First-principles data

Q: What does LAK on r2SCAN geometries give for a Ga atom (bonded to 4 O; 3.29 Å from the defect) at interstitial H (charge +1; as a hydroxyl; nearest metals Ga at 2.3 Å, Ga at 2.6 Å, In at 2.7 Å, Zn at 3.0 Å and Ga at 3.2 Å) in amorphous oxide with a metal composition of In:Ga:Zn = 1:4:1 (remark: such values missed their lab check; a learned potential made the glass)?
A: The quadrupole coupling C_Q of ⁷¹Ga is -12.2 MHz.

Task: estimate the LAK on r2SCAN geometries result for a Ga atom (bonded to 4 O; to 5 O without the defect; 2.49 Å from the defect) at an O vacancy holding one H (charge +1; as H on metal; the missing O was bonded to 2 Ga and 1 Zn; nearest metals Ga at 1.9 Å, Zn at 2.0 Å, Ga at 2.5 Å, Ga at 2.5 Å and Zn at 3.5 Å) in a-GaZnO (Ga:Zn = 2:1) (remark: such values missed their lab check; a learned potential made the glass; includes a lasting rearrangement of the glass).
Answer: quadrupole coupling C_Q of ⁷¹Ga -19.5 MHz

Task: estimate the r2SCAN result for a Ga atom (bonded to 4 O; 2.54 Å from the defect) at interstitial H (charge -1; as a hydroxyl; nearest metals Zn at 2.4 Å, Zn at 2.5 Å, Zn at 2.5 Å, Ga at 2.5 Å and Zn at 2.9 Å) in amorphous oxide with a metal composition of In:Ga:Zn = 1:1:2 (remark: such values missed their lab check; a learned potential made the glass; it may ionize in a larger cell; metals trap two of the electrons, and in HSE06 such forms are almost never as stable as charge +1).
Answer: quadrupole coupling C_Q of ⁷¹Ga -17.7 MHz and field-gradient asymmetry η 0.40

Task: estimate the r2SCAN result for a Ga atom (neighbours O at 1.91, 1.91, 1.95, 1.96, 1.98 and 2.29 Å; nearest metal Ga at 2.88 Å; 2.48 Å from the defect) at interstitial H (charge +1; as a hydroxyl; nearest metals Ga at 2.4 Å, Ga at 2.5 Å, Ga at 2.5 Å, Ga at 2.6 Å and Ga at 3.0 Å) in non-crystalline Ga2O3 (remark: such values missed their lab check; a learned potential made the glass).
Answer: quadrupole coupling C_Q of ⁷¹Ga 11.4 MHz and field-gradient asymmetry η 0.69